Calculated properties

Task: estimate the LAK result for SnZr2CGe2 (#119) (ε_biax = -4.5% in the (001) plane).
Answer: density of states within about 0.2 eV of the Fermi level 0.456 states/eV per atom, energy relative to the unstrained cell 25.10 meV/atom and mean in-plane stress, positive in tension -3.113 GPa

Q: What does r2SCAN give for PtPd3Si4 (#38)?
A: The density of states within about 0.2 eV of the Fermi level is 0.195 states/eV per atom.